First-principles data

Calculations on tetragonal Mn$_{2}$Co$_{2}$Pd$_{2}$GaAl (space group P$\bar{4}$m2) with r²SCAN yield a n(Ga 4s) per atom summed over filled states of 1.2, a DOS-weighted average of E − E$_{F}$ over occupied Ga 4s states of -7.30 eV, a n(Ga 4p) per atom summed over filled states of 2.7, a DOS-weighted average of E − E$_{F}$ over occupied Ga 4p states of -3.60 eV, a n(Al 3p) per atom summed over filled states of 2.6 and a DOS-weighted average of E − E$_{F}$ over occupied Al 3p states of -3.55 eV. Calculations on orthorhombic RhIr$_{2}$ (space group Immm) with r²SCAN yield a Fermi-level density of states of 0.92 per eV per atom. Calculations on orthorhombic P$_{3}$N$_{3}$Br$_{3}$F$_{3}$ (space group Cmc2$_{1}$) with r2SCAN+rVV10 yield a n(F 2p) per atom summed over filled states of 5.5 and an occupied F 2p band center relative to the valence band maximum of -5.79 eV. Calculations on tetragonal Ba$_{2}$ZnGa$_{4}$Ge$_{3}$ (space group P$\bar{4}$m2) with r²SCAN yield an absorption cross section per particle volume (C$_{abs}$/V) for a small sphere immersed in water, 400 to 700 nm of 12 μm²/μm³ and an absorption cross section per particle volume (C$_{abs}$/V) for a small sphere immersed in water, 700 to 1350 nm of 3.9 μm²/μm³. With r2SCAN+rVV10, we obtain for cubic Cs$_{2}$NaAcI$_{6}$ (space group Fm$\bar{3}$m) an occupied I 5p band center relative to the valence band maximum of -1.00 eV. With r²SCAN, we obtain for orthorhombic Y$_{2}$Co$_{2}$GeC (space group Immm) a n(Ge 4p) per atom summed over filled states of 3.2, a DOS-weighted average of E − E$_{F}$ over occupied Ge 4p states of -3.46 eV, a n(C 2p) per atom summed over filled states of 3.4 and a DOS-weighted average of E − E$_{F}$ over occupied C 2p states of -3.96 eV. With r2SCAN+rVV10, we obtain for monoclinic SrYAuTe$_{3}$ (space group P2$_{1}$/m) a bulk elastic modulus of 40 GPa. Calculations on Cs3NaAu2As2 (space group Pm) with r2SCAN+rVV10 yield a density-of-states mass of conduction electrons of 0.52 mₑ, an electron effective density of states (Nc) at room temperature of 9.5e+18 cm⁻³, a CB1–CB2 separation of 0.50 eV, an effective mass (holes) of 2.5 mₑ, a valence-band density-of-states effective mass of 3.8 mₑ and an effective density of states in the valence band at room temperature of 1.9e+20 cm⁻³. With r2SCAN+rVV10, we obtain for rhombohedral MgC$_{2}$S$_{2}$O$_{6}$F$_{6}$ (Mg(OTf)2) (space group R$\bar{3}$) a Bader partial charge averaged over Mg sites of 1.80 e, a Bader partial charge averaged over C sites of 1.90 e, a Bader partial charge averaged over S sites of 3.48 e, a Bader partial charge averaged over O sites of -1.43 e and a Bader partial charge averaged over F sites of -0.66 e. Calculations on monoclinic Fe$_{2}$RuPt$_{8}$ (space group C2/m) with r²SCAN yield a n(Fe 3d) per atom summed over filled states of 6.4, a DOS-weighted average of E − E$_{F}$ over occupied Fe 3d states of -3.86 eV, a n(Ru 4d) per atom summed over filled states of 7.1, a DOS-weighted average of E − E$_{F}$ over occupied Ru 4d states of -2.92 eV, a n(Pt 5d) per atom summed over filled states of 9.0 and a DOS-weighted average of E − E$_{F}$ over occupied Pt 5d states of -3.57 eV. With r²SCAN, we obtain for KCuTiTeSeS (space group P21/m) an absolute value of the nuclear quadrupole coupling constant of sulfur of 3.76 MHz and a highest ν$_{NQR}$(S) of 1.93 MHz. Calculations on tetragonal Mg$_{14}$ZnMnO$_{16}$ (space group P4/mmm) with r2SCAN+U shifted to the HSE06 gap yield an ordinary-ray index of refraction at a wavelength of 589 nm of 1.75 and a n$_{c}$(589 nm) of 1.76. Calculations on monoclinic C$_{8}$H$_{6}$Cl$_{2}$HgN$_{4}$ (space group P2/c) with r2SCAN+rVV10 yield a 46 component of the elastic stiffness tensor in Voigt notation of -1.8 GPa. Calculations on C14H16N2O (space group P-1) with r2SCAN+rVV10 yield a Bader partial charge averaged over C sites of 0.20 e, a Bader partial charge averaged over H sites of 0.07 e, a Bader partial charge averaged over O sites of -1.26 e and a Bader partial charge averaged over N sites of -1.31 e. With r²SCAN, we obtain for Y2RuZn4 (space group P4/nmm) a partial DOS of Y 4d states at E$_{F}$ per eV and Y atom of 0.15, a partial DOS of Ru 4d states at E$_{F}$ per eV and Ru atom of 0.24 and a partial DOS of Zn 3d states at E$_{F}$ per eV and Zn atom of 0.003. Calculations on triclinic Ge$_{2}$O$_{3}$F$_{2}$ (space group P$\bar{1}$) with r²SCAN yield a m* of holes at 18° from the normal to (001) of 2.4 mₑ, a m* of holes at 9° from the a-axis of 11 mₑ and an effective mass of holes at 3° to the ac-plane normal of 48 mₑ.